r2SCAN shifted to the HSE06 gap run on Ba5Er8Zn4O21 in I4/m (remark: 4f levels left out) finished: direct optical absorption onset E_onset at 1 μm⁻¹ = 5.50 eV, calculated optical absorption onset relative to E_g = 0.57 eV, direct optical absorption onset E_onset at 10 μm⁻¹ = 6.07 eV, direct contribution to the absorption coefficient at 589 nm = 0.00 per μm, ideal PCE at 0.5 μm absorber thickness (direct transitions only) = 0.0 %
r2SCAN+rVV10 shifted to the HSE06 gap run on BaKI3 in Cmcm, #63 finished: direct optical absorption onset E_onset at 1 μm⁻¹ = 4.96 eV, calculated optical absorption onset relative to E_g = 0.49 eV, direct optical absorption onset E_onset at 10 μm⁻¹ = 5.27 eV, direct contribution to the absorption coefficient at 589 nm = 0.00 per μm, ideal PCE at 0.5 μm absorber thickness (direct transitions only) = 0.0 %
r2SCAN shifted to the HSE06 gap run on PaBiNa2O6 in R3, #146 finished: direct optical absorption onset E_onset at 1 μm⁻¹ = 3.61 eV, calculated optical absorption onset relative to E_g = 0.46 eV, direct optical absorption onset E_onset at 10 μm⁻¹ = 3.67 eV, direct contribution to the absorption coefficient at 589 nm = 0.00 per μm, ideal PCE at 0.5 μm absorber thickness (direct transitions only) = 0.7 %
r2SCAN+rVV10 shifted to the HSE06 gap run on La5Na3Cl18 in P-6, #174 finished: direct optical absorption onset E_onset at 1 μm⁻¹ = 5.83 eV, calculated optical absorption onset relative to E_g = 0.09 eV, direct optical absorption onset E_onset at 10 μm⁻¹ = 5.98 eV, direct contribution to the absorption coefficient at 589 nm = 0.00 per μm, ideal PCE at 0.5 μm absorber thickness (direct transitions only) = 0.0 %
r2SCAN shifted to the HSE06 gap run on BiAlB2O6 in C2, #5 finished: direct optical absorption onset E_onset at 1 μm⁻¹ = 6.03 eV, calculated optical absorption onset relative to E_g = 0.48 eV, direct optical absorption onset E_onset at 10 μm⁻¹ = 6.14 eV, direct contribution to the absorption coefficient at 589 nm = 0.00 per μm, ideal PCE at 0.5 μm absorber thickness (direct transitions only) = 0.0 %
r2SCAN+U shifted to the HSE06 gap run on CoLuO3 perovskite in Pnma, #62 finished: direct optical absorption onset E_onset at 1 μm⁻¹ = 3.36 eV, calculated optical absorption onset relative to E_g = 0.14 eV, direct optical absorption onset E_onset at 10 μm⁻¹ = 3.57 eV, direct contribution to the absorption coefficient at 589 nm = 0.00 per μm, ideal PCE at 0.5 μm absorber thickness (direct transitions only) = 1.9 %
r2SCAN shifted to the HSE06 gap + SOC run on orthorhombic Bi2SiO5 in Cmc21, #36 finished: direct optical absorption onset E_onset at 1 μm⁻¹ = 3.81 eV, calculated optical absorption onset relative to E_g = 0.14 eV, direct optical absorption onset E_onset at 10 μm⁻¹ = 4.88 eV, direct contribution to the absorption coefficient at 589 nm = 0.00 per μm, ideal PCE at 0.5 μm absorber thickness (direct transitions only) = 0.3 %
r2SCAN+U shifted to the HSE06 gap run on UHgBr6 in P-1, #2 finished: direct optical absorption onset E_onset at 1 μm⁻¹ = 2.89 eV, calculated optical absorption onset relative to E_g = 0.08 eV, direct optical absorption onset E_onset at 10 μm⁻¹ = 3.20 eV, direct contribution to the absorption coefficient at 589 nm = 0.00 per μm, ideal PCE at 0.5 μm absorber thickness (direct transitions only) = 5.2 %
r2SCAN+U shifted to the HSE06 gap run on Ti2CrNaO6 in C2/c, #15 finished: direct optical absorption onset E_onset at 1 μm⁻¹ = 4.29 eV, calculated optical absorption onset relative to E_g = 0.10 eV, direct optical absorption onset E_onset at 10 μm⁻¹ = 4.55 eV, direct contribution to the absorption coefficient at 589 nm = 0.00 per μm, ideal PCE at 0.5 μm absorber thickness (direct transitions only) = 0.0 %
r2SCAN+rVV10 shifted to the HSE06 gap run on CH8N3O4PS in C2/c finished: direct optical absorption onset E_onset at 1 μm⁻¹ = 5.28 eV, calculated optical absorption onset relative to E_g = 0.38 eV, direct optical absorption onset E_onset at 10 μm⁻¹ = 5.47 eV, direct contribution to the absorption coefficient at 589 nm = 0.00 per μm, ideal PCE at 0.5 μm absorber thickness (direct transitions only) = 0.0 %
r2SCAN+U shifted to the HSE06 gap run on NiMgSrF6 in P-31c, #163 finished: direct optical absorption onset E_onset at 1 μm⁻¹ = 6.69 eV, calculated optical absorption onset relative to E_g = 0.05 eV, direct optical absorption onset E_onset at 10 μm⁻¹ = 8.28 eV, direct contribution to the absorption coefficient at 589 nm = 0.00 per μm, ideal PCE at 0.5 μm absorber thickness (direct transitions only) = 0.0 %
r2SCAN+rVV10 shifted to the HSE06 gap run on ZrNaRbCl6 in P-31c, #163 finished: direct optical absorption onset E_onset at 1 μm⁻¹ = 5.22 eV, calculated optical absorption onset relative to E_g = 0.03 eV, direct optical absorption onset E_onset at 10 μm⁻¹ = 5.31 eV, direct contribution to the absorption coefficient at 589 nm = 0.00 per μm, ideal PCE at 0.5 μm absorber thickness (direct transitions only) = 0.0 %
r2SCAN shifted to the HSE06 gap run on LaClF2 in Cmcm, #63 finished: direct optical absorption onset E_onset at 1 μm⁻¹ = 6.92 eV, calculated optical absorption onset relative to E_g = 0.19 eV, direct optical absorption onset E_onset at 10 μm⁻¹ = 7.03 eV, direct contribution to the absorption coefficient at 589 nm = 0.00 per μm, ideal PCE at 0.5 μm absorber thickness (direct transitions only) = 0.0 %
r2SCAN shifted to the HSE06 gap run on RTP (RbTiO5P) finished: direct optical absorption onset E_onset at 1 μm⁻¹ = 4.82 eV, calculated optical absorption onset relative to E_g = 0.03 eV, direct optical absorption onset E_onset at 10 μm⁻¹ = 4.92 eV, direct contribution to the absorption coefficient at 589 nm = 0.00 per μm, ideal PCE at 0.5 μm absorber thickness (direct transitions only) = 0.0 %
r2SCAN shifted to the HSE06 gap run on CsPbCO3F in P-6m2, #187 finished: direct optical absorption onset E_onset at 1 μm⁻¹ = 5.02 eV, calculated optical absorption onset relative to E_g = 0.32 eV, direct optical absorption onset E_onset at 10 μm⁻¹ = 5.16 eV, direct contribution to the absorption coefficient at 589 nm = 0.00 per μm, ideal PCE at 0.5 μm absorber thickness (direct transitions only) = 0.0 %
r2SCAN+rVV10 shifted to the HSE06 gap run on C2HO2Cl3 in P21/c, #14 finished: direct optical absorption onset E_onset at 1 μm⁻¹ = 6.12 eV, calculated optical absorption onset relative to E_g = 0.05 eV, direct optical absorption onset E_onset at 10 μm⁻¹ = 6.34 eV, direct contribution to the absorption coefficient at 589 nm = 0.00 per μm, ideal PCE at 0.5 μm absorber thickness (direct transitions only) = 0.0 %
r2SCAN+rVV10 shifted to the HSE06 gap run on C15H12AuNO2 in P-1, #2 finished: direct optical absorption onset E_onset at 1 μm⁻¹ = 3.25 eV, calculated optical absorption onset relative to E_g = 0.00 eV, direct optical absorption onset E_onset at 10 μm⁻¹ = 3.82 eV, direct contribution to the absorption coefficient at 589 nm = 0.00 per μm, ideal PCE at 0.5 μm absorber thickness (direct transitions only) = 2.5 %
r2SCAN shifted to the HSE06 gap run on VZrO4F in C2/m, #12 finished: direct optical absorption onset E_onset at 1 μm⁻¹ = 4.48 eV, calculated optical absorption onset relative to E_g = 0.30 eV, direct optical absorption onset E_onset at 10 μm⁻¹ = 4.83 eV, direct contribution to the absorption coefficient at 589 nm = 0.00 per μm, ideal PCE at 0.5 μm absorber thickness (direct transitions only) = 0.0 %
r2SCAN+rVV10 shifted to the HSE06 gap run on C12H12N2O4S2 in C2/c, #15 finished: direct optical absorption onset E_onset at 1 μm⁻¹ = 3.49 eV, calculated optical absorption onset relative to E_g = 0.12 eV, direct optical absorption onset E_onset at 10 μm⁻¹ = 4.09 eV, direct contribution to the absorption coefficient at 589 nm = 0.00 per μm, ideal PCE at 0.5 μm absorber thickness (direct transitions only) = 1.5 %
r2SCAN+U+rVV10 shifted to the HSE06 gap run on CrTlH2Cl8 in P-1, #2 finished: direct optical absorption onset E_onset at 1 μm⁻¹ = 3.49 eV, calculated optical absorption onset relative to E_g = 0.21 eV, direct optical absorption onset E_onset at 10 μm⁻¹ = 3.88 eV, direct contribution to the absorption coefficient at 589 nm = 0.00 per μm, ideal PCE at 0.5 μm absorber thickness (direct transitions only) = 1.4 %
r2SCAN+rVV10 shifted to the HSE06 gap run on C6H13Cl3CoN2 in P21, #4 finished: direct optical absorption onset E_onset at 1 μm⁻¹ = 4.75 eV, calculated optical absorption onset relative to E_g = 0.05 eV, direct optical absorption onset E_onset at 10 μm⁻¹ = 6.56 eV, direct contribution to the absorption coefficient at 589 nm = 0.00 per μm, ideal PCE at 0.5 μm absorber thickness (direct transitions only) = 0.0 %
r2SCAN shifted to the HSE06 gap run on La3BiO7 in Cmcm finished: direct optical absorption onset E_onset at 1 μm⁻¹ = 3.45 eV, calculated optical absorption onset relative to E_g = 0.64 eV, direct optical absorption onset E_onset at 10 μm⁻¹ = 3.77 eV, direct contribution to the absorption coefficient at 589 nm = 0.00 per μm, ideal PCE at 0.5 μm absorber thickness (direct transitions only) = 1.5 %
r2SCAN+U shifted to the HSE06 gap run on Cr2MnCsO8 in P-1, #2 finished: direct optical absorption onset E_onset at 1 μm⁻¹ = 2.81 eV, calculated optical absorption onset relative to E_g = 0.10 eV, direct optical absorption onset E_onset at 10 μm⁻¹ = 3.62 eV, direct contribution to the absorption coefficient at 589 nm = 0.00 per μm, ideal PCE at 0.5 μm absorber thickness (direct transitions only) = 2.1 %
r2SCAN+rVV10 shifted to the HSE06 gap run on EuRbCl3 in R3c, #161 finished: direct optical absorption onset E_onset at 1 μm⁻¹ = 3.74 eV, calculated optical absorption onset relative to E_g = 0.68 eV, direct optical absorption onset E_onset at 10 μm⁻¹ = 3.94 eV, direct contribution to the absorption coefficient at 589 nm = 0.00 per μm, ideal PCE at 0.5 μm absorber thickness (direct transitions only) = 1.1 %
r2SCAN+U shifted to the HSE06 gap run on Mo2CrKO8 in P-3m1, #164 finished: direct optical absorption onset E_onset at 1 μm⁻¹ = 4.45 eV, calculated optical absorption onset relative to E_g = 0.26 eV, direct optical absorption onset E_onset at 10 μm⁻¹ = 4.55 eV, direct contribution to the absorption coefficient at 589 nm = 0.00 per μm, ideal PCE at 0.5 μm absorber thickness (direct transitions only) = 0.0 %
r2SCAN+U shifted to the HSE06 gap run on β-VO5S in Pnma, #62 finished: direct optical absorption onset E_onset at 1 μm⁻¹ = 4.92 eV, calculated optical absorption onset relative to E_g = 1.54 eV, direct optical absorption onset E_onset at 10 μm⁻¹ = 5.13 eV, direct contribution to the absorption coefficient at 589 nm = 0.00 per μm, ideal PCE at 0.5 μm absorber thickness (direct transitions only) = 0.4 %
r2SCAN+rVV10 shifted to the HSE06 gap run on RuC3O3Br2 in C2/m, #12 finished: direct optical absorption onset E_onset at 1 μm⁻¹ = 3.62 eV, calculated optical absorption onset relative to E_g = 0.15 eV, direct optical absorption onset E_onset at 10 μm⁻¹ = 3.70 eV, direct contribution to the absorption coefficient at 589 nm = 0.00 per μm, ideal PCE at 0.5 μm absorber thickness (direct transitions only) = 0.9 %
r2SCAN+rVV10 shifted to the HSE06 gap run on brucite MgO2H2 finished: direct optical absorption onset E_onset at 1 μm⁻¹ = 6.46 eV, calculated optical absorption onset relative to E_g = 0.01 eV, direct optical absorption onset E_onset at 10 μm⁻¹ = 7.21 eV, direct contribution to the absorption coefficient at 589 nm = 0.00 per μm, ideal PCE at 0.5 μm absorber thickness (direct transitions only) = 0.0 %
r2SCAN+rVV10 shifted to the HSE06 gap run on C18H22CuN4O8 in P-1, #2 finished: direct optical absorption onset E_onset at 1 μm⁻¹ = 4.27 eV, calculated optical absorption onset relative to E_g = 0.58 eV, direct optical absorption onset E_onset at 10 μm⁻¹ = 4.51 eV, direct contribution to the absorption coefficient at 589 nm = 0.00 per μm, ideal PCE at 0.5 μm absorber thickness (direct transitions only) = 0.1 %
r2SCAN shifted to the HSE06 gap + SOC run on PbMgBr4 in P2/m finished: direct optical absorption onset E_onset at 1 μm⁻¹ = 3.71 eV, calculated optical absorption onset relative to E_g = 0.45 eV, direct optical absorption onset E_onset at 10 μm⁻¹ = 3.82 eV, direct contribution to the absorption coefficient at 589 nm = 0.00 per μm, ideal PCE at 0.5 μm absorber thickness (direct transitions only) = 0.4 %
r2SCAN+U+rVV10 shifted to the HSE06 gap run on (VO)2(SeO3)2·5H2O in C2/c, #15 finished: direct optical absorption onset E_onset at 1 μm⁻¹ = 4.06 eV, calculated optical absorption onset relative to E_g = 0.26 eV, direct optical absorption onset E_onset at 10 μm⁻¹ = 5.76 eV, direct contribution to the absorption coefficient at 589 nm = 0.00 per μm, ideal PCE at 0.5 μm absorber thickness (direct transitions only) = 0.1 %
r2SCAN+rVV10 shifted to the HSE06 gap run on Y2Cs3Br9 in R-3c, #167 finished: direct optical absorption onset E_onset at 1 μm⁻¹ = 5.31 eV, calculated optical absorption onset relative to E_g = 0.22 eV, direct optical absorption onset E_onset at 10 μm⁻¹ = 5.37 eV, direct contribution to the absorption coefficient at 589 nm = 0.00 per μm, ideal PCE at 0.5 μm absorber thickness (direct transitions only) = 0.0 %